Simulation summary

SnPd14Zr [P4/mmm]
functional: HSE06
density of states within about 0.4 eV of the Fermi level: 0.608 states/eV per atom

W2C [P-31m], Ti_W center, site fraction 1/18
functional: r2SCAN
density of states within about 0.4 eV of the Fermi level: 0.496 states/eV per atom

V5P3 [P63/mcm], neutral V interstitial, 32-atom cell
functional: HSEsol
density of states within about 0.4 eV of the Fermi level: 0.555 states/eV per atom

Ti2ZrHfN4 [R-3m], O_N center (next to 3 Hf and 3 Ti), x_O = 6.25%
functional: HSE12
density of states within about 0.4 eV of the Fermi level: 0.286 states/eV per atom

NiLaSiN [P4/nmm], Si_Ni^{0} center, simulation box of 32 atoms
functional: r2SCAN+rVV10
density of states within about 0.4 eV of the Fermi level: 0.342 states/eV per atom

Ta6CN5 [Amm2]
functional: OFR2
density of states within about 0.4 eV of the Fermi level: 0.130 states/eV per atom

RhCoV3Nb3 [R3]
functional: r2SCAN
density of states within about 0.4 eV of the Fermi level: 0.970 states/eV per atom
shear modulus (Hill average): 94.59 GPa
Young's modulus (Hill average): 247.2 GPa
energy of mixing from Nb6CoRh and V6CoRh in the Pm-3 structure: 44.70 meV/atom
Poisson's ratio (Hill average): 0.307
longitudinal speed of sound in a polycrystal: 6.382 km/s

Ta5Sb4 [I4/m]
functional: r2SCAN
density of states within about 0.4 eV of the Fermi level: 0.381 states/eV per atom

AlCoIrTi [P4mm], Cu_Ir center, site fraction 1/8
functional: r2SCAN
density of states within about 0.4 eV of the Fermi level: 0.623 states/eV per atom

AuAg5 [P-62m], Pd substituting for Ag (next to 9 Ag and 3 Au), 1 in 30
functional: PBEsol
density of states within about 0.4 eV of the Fermi level: 0.267 states/eV per atom

AgAuHf [I4mm], V_Ag^{0} center, simulation box of 27 atoms
functional: HSE06
density of states within about 0.4 eV of the Fermi level: 0.365 states/eV per atom

fluorite-type Sn2Pt [Fm-3m], Cd_Pt center, site fraction 1/8
functional: r2SCAN+SOC
remark: doubtful
density of states within about 0.4 eV of the Fermi level: 0.405 states/eV per atom